Computed values

| crystal | space group | system | functional | work function [eV] |
|---|---|---|---|---|
| rock-salt InN | Fm-3m | (001) surface, 9.3 Å film | WC | 4.32 |